First-principles data

Task: estimate the RPBE//r2SCAN+rVV10 result for the reaction SiCl4 → SiCl3* + Cl* (dissociative adsorption) on unpassivated monoclinic HfO₂(-111) surface (1.31 nm² cell) (remark: not checked against measurements).
Answer: adsorption energy before reaction (negative if bound) -0.02 eV, E(product) − E(separated reactants) -0.91 eV and reaction energy relative to the separated reactants, product at the best site found -0.97 eV

Task: estimate the r2SCAN+rVV10 result for the etch step PF3(g) → F (on 1 Ge) + PF2 (on 1 O) (PF3 breaking its P-F bond) on pristine (110) facet of rutile-phase GeO₂ (1.07 nm² cell) (remark: not checked against measurements; sensitive to the slab's thickness).
Answer: reactant adsorption energy (negative if bound) -0.84 eV and energy change on forming the product from the separated reactants -1.51 eV

Task: estimate the RPBE//r2SCAN+rVV10 result for the reaction Si-H* + SiMe3(NHSiMe3) → Si-NHSiMe3* + SiHMe3 (ligand's swap with surface hydrogen) on H:Si(100)-2×1 with both atoms of every dimer singly terminated (1.18 nm² cell) (remark: not checked against measurements).
Answer: reactant adsorption energy (negative if bound) 0.38 eV, E_rxn (non-interacting reactants to non-interacting products) 0.48 eV, reaction energy from isolated reactants to adsorbed products (before desorption) 0.75 eV and ΔE for desorption of the volatile product -0.27 eV

Q: What does HSE06-D3(BJ)//r2SCAN+rVV10 give for the reaction InCl3(g) → InCl2* + Cl* (dissociative adsorption; the two halves go to neighbouring atoms of two dimers in one row) at whichever two nearby dimer atoms give the lowest path (bare Ge and bare Ge) on clean Ge(001)-(2×1) (2.56 nm² cell) (remark: not checked against measurements)?
A: The adsorption energy before reaction (negative if bound) is -2.83 eV.

Q: What does rev-vdW-DF2//r2SCAN+rVV10 give for the reaction InMe3 → InMe2* + Me* (dissociative adsorption) on bare Ta(110) (1.23 nm² cell) (remark: not checked against measurements)?
A: The adsorption energy before reaction (negative if bound) is -2.04 eV, the E(product) − E(separated reactants) is -3.00 eV and the reaction energy relative to the separated reactants, product at the best site found is -3.13 eV.

Task: estimate the HSE06-D3(BJ)//r2SCAN+rVV10 result for the reaction O-GaMe2* + OH → O-GaMe(OH)* + Me (ligand's substitution by a radical; following O-H* + GaMe3 → O-GaMe2* + CH4; the grafted Ga is bonded to one O and one OH of the surface) on hydroxyl-covered β-Ga₂O₃(010) surface bearing 5.8 terminal and 5.8 bridging OH groups nm⁻² (1.37 nm² cell) (remark: not checked against measurements; an electron probably moves on adsorption; the surface has already gained unpaired spins).
Answer: adsorption energy before reaction (negative if bound) -1.61 eV

Task: estimate the RPBE//r2SCAN+rVV10 result for the reaction O-InMe2* + OH → O-InMe(OH)* + Me (ligand's substitution by a radical; following O-H* + InMe3 → O-InMe2* + CH4; the grafted In is bonded to one O and one OH of the surface) on hydroxylated bixbyite In₂O₃(111) (3.4 bridging OH nm⁻²) (1.78 nm² cell) (remark: not checked against measurements; the surface has already gained unpaired spins).
Answer: adsorption energy before reaction (negative if bound) -1.10 eV

Q: What does RPBE//r2SCAN+rVV10 give for the ligand transfer O* + BBr3 → O-BBr2* + Br*, which hands Br to a top Al atom (originally bonded to 3 O) on uncovered amorphous Al₂O₃ surface (1.11 nm² cell) (remark: not checked against measurements; one patch of a glass that a learned potential made)?
A: The adsorption energy before reaction (negative if bound) is -1.23 eV and the energy of the product relative to the separated reactants is -1.92 eV.